First-principles data

Q: What does DFT-r2SCAN give for Cs2K2B10O17 in C2/c, monoclinic?
A: The average Bader volume of Cs is 37.5 Å3, the average Bader volume of K is 19.6 Å3, the average Bader volume of B is 1.5 Å3 and the average Bader volume of O is 16.3 Å3.

Task: estimate the r2SCAN+rVV10 result for C24H22I6S6 in P-1, triclinic.
Answer: average Bader volume of C 10.9 Å3, average Bader volume of H 7.1 Å3, average Bader volume of S 22.8 Å3 and average Bader volume of I 47.5 Å3